DFT results

monoclinic K2TeS3 (potassium trithiotellurite) [No. 14]
functional: DFT (r2SCAN)
shear modulus: 8 GPa
Young's modulus: 19 GPa

CaGaP [Pnma]
functional: r2SCAN+rVV10
shear modulus: 39 GPa
Young's modulus: 96 GPa

Bi3AsTe6 [R3m]
functional: r2SCAN+rVV10
shear modulus: 19 GPa
Young's modulus: 48 GPa

MgTiV(PO4)3 [R3c]
functional: r2SCAN+U
shear modulus: 60 GPa
Young's modulus: 157 GPa

orthorhombic InTa4C2 [No. 63]
functional: DFT (r2SCAN)
shear modulus: 87 GPa
Young's modulus: 230 GPa

monoclinic V2Mg2CuO8 [No. 14]
functional: DFT (r2SCAN)
shear modulus: 61 GPa
Young's modulus: 156 GPa

tetragonal TlLiSe [No. 129]
functional: r2SCAN+rVV10
shear modulus: 7 GPa
Young's modulus: 20 GPa

orthorhombic Zn9Mg2Y3 [No. 71]
functional: r2SCAN+rVV10
shear modulus: 45 GPa
Young's modulus: 114 GPa